First-principles data

| Compound | Symmetry | Theory | Result |
|---|---|---|---|
| thorium diarsenide | Pnma | r²SCAN | mean Bader basin volume (Th) 21.8 Å³; mean Bader basin volume (As) 25.5 Å³ |
| Y2Al3 | Cmce | r²SCAN | interband ε2 (0.5 eV) 59; interband ε2 (0.75 eV) 37; interband ε2 (1 eV) 27; interband ε2 (1.25 eV) 22; interband ε2 (1.5 eV) 21; interband ε2 (2 eV) 17 |